DFT results

a calculation of effective masses (r²SCAN on HSE06's structure, without spin-orbit coupling) predicts that NaGaO2 (R-3m) has a r2SCAN-calculated average m<sub>h</sub>* of 1.60 m_0, an electron effective mass for density of states calculations of 0.33 m_0, an electron effective mass in the lightest direction of 0.31 m_0, an electron effective mass in the heaviest direction of 0.39 m_0, an interband spacing to the next-higher band at the electron band edge of 3.92 eV and a density of states effective mass of holes m<sub>dh</sub> of 12.69 m_0.